compound & system & method & remark & ionization potential (IP) [eV] \\
\hline
InS & two-dimensional structure & HSE06@PBE & - & 6.8 \\
SnGeS$_{3}$ & two-dimensional structure, +2% in-plane biaxial strain & SCAN & - & 6.1 \\
WS$_{2}$ & two-dimensional structure & r²SCAN & - & 5.9 \\
Ge$_{2}$SSe & two-dimensional structure & GGA-PBEsol & - & 4.4 \\
As$_{2}$Se$_{3}$ & two-dimensional structure & GGA-PBEsol & - & 5.1 \\
AgSb2BiSe6 & sheet & DFT-LDA & doubtful & 5.5 \\
SnMgSSe & two-dimensional structure, +0.75% in-plane biaxial strain & GGA-PBEsol & doubtful & 5.7 \\
Sn$_{2}$SeTe & two-dimensional structure, +1% in-plane biaxial strain & LAK & doubtful: it relaxed to a cell whose proportions differ from the given one's by over 8% & 4.8 \\
CuCl$_{2}$ & two-dimensional structure, in-plane uniaxial ε = +1.2%, ⊥ shortest lattice translation & r2SCAN+D4 & - & 7.1 \\
Sn$_{2}$GeSe$_{6}$ & two-dimensional structure & r²SCAN & - & 6.2 \\
Ge$_{2}$Bi$_{2}$Se$_{5}$ & two-dimensional structure & TASK & - & 5.5 \\
InTe & sheet & r²SCAN & - & 5.7 \\